The etch step (*O)2SiCl2 + Cl2(g) → (*O)SiCl3 + *OCl (Cl2 breaking the Si-O back bond; once the site has reacted with 1 HCl) on α-cristobalite SiO2(101) with 4.9 Cl per nm² (1.63 nm² cell) was studied in HSE06-D3(BJ)//r2SCAN+rVV10 (remark: not checked against measurements), where its initial-state adsorption energy E_ad (negative for binding) equals -0.29 eV and its E(product) − E(separated reactants) equals 1.29 eV.